Calculated properties

crystal, symmetry, functional, bulk modulus [GPa]
Co4Mn3Fe, "Im-3m, no. 229", PET-OMat-S (machine-learned potential), 148
MgNiCuSn, "F-43m, no. 216", BEEF-vdW, 91
YIn5Bi2O14, "C2/m, no. 12", SevenNet-0 (machine-learned potential), 148
ordered In0.6Ga0.4As, "Imm2, no. 44", PET-OMAD-S (machine-learned potential), 56
VAu, "P4/nmm, no. 129", PBEsol, 193
EuFeGe3, "I4mm, no. 107", r2SCAN, 74
PbSi4C5, "R3m, no. 160", PET-OMat-S+D3(BJ) (machine-learned potential), 178
MgCdAl4O8, "F-43m, no. 216", PBEsol+D4, 193
Ti2GaS, "R3m, no. 160", SevenNet-l3i5 (machine-learned potential), 121
Mg2CdZnSe4, P-42m, PBEsol+U, 52
Nb7Pt, "I4/mmm, no. 139", PBEsol, 202
LaY2NC2, "P-3m1, no. 164", r2SCAN, 122
SrCN2, "C2/m, no. 12", r2SCAN, 62
Ag3TaS3Te, R3m, PBEsol, 27
Ca6Se4S, "C2, no. 5", PBEsol, 46
Rb2PdF3Br, "Amm2, no. 38", PET-MAD-S 1.6+D3(BJ) (machine-learned potential), 28